Computed values

Within DFT-r2SCAN, K2Li2ZrSe4 in C222 is found to have a volume of 27.5 Å³/atom.
Li2CaGe2 in I4/mmm was studied in DFT-PBE, where its density equals 3.26 g/cm³, its energy above competing phases equals 31 meV/atom, its cohesive energy equals 2.98 eV/atom and its states at Fermi level equals 0.30 per eV per atom.
KBeB3N4 in P-6m2 was studied in DFT-r2SCAN, where its energy of formation equals -1.23 eV/atom.
ScAl2BC2O2 in P-3m1 was studied in DFT-r2SCAN, where its density equals 3.03 g/cm³, its energy above competing phases equals 43 meV/atom and its cohesive energy equals 6.46 eV/atom.
Within DFT-r2SCAN, Na2CuAlSb2 in P-4m2 is found to have a density of 4.50 g/cm³, an energy above competing phases of 45 meV/atom, a cohesive energy of 2.82 eV/atom and a states at Fermi level of 0.02 per eV per atom.
Within r2SCAN+rVV10, ThAsSe in P4/nmm is found to have a spin polarisation of the current, negative for the minority spin of 0.0 %, a root-mean-square Fermi velocity of 8.49 10⁵ m/s, a lowest plasma frequency of any direction of 1.28 eV, a resistivity times mean free path of 19.0 10⁻¹⁶ Ω m², a resistivity times mean free path, along the best axis of 13.4 10⁻¹⁶ Ω m² and a resistivity times mean free path, along the worst axis of 110.4 10⁻¹⁶ Ω m².
Ni3In2S2 in R-3m was studied in DFT-r2SCAN, where its phonon-limited resistivity at 300 K equals 25.3 μΩ cm.
Within DFT-r2SCAN, CsHfIO6 in Imma is found to have a volume of 15.9 Å³/atom.
LiCaSb in Pnma was studied in DFT-HSE06, where its calculated least direct gap equals 1.16 eV.
CaMgCd4 in F-43m (wavelength: 300, thickness: 10) was studied in PBEsol, from the optical spectrum, where its plasma energy of the free electrons equals 5.87 eV.
SrGa3Si in I4mm was studied in DFT-PBE, where its net moment equals 0.00 μB/atom.
BiCl3 in P63/m was studied in DFT-r2SCAN, where its calculated least direct gap equals 3.63 eV.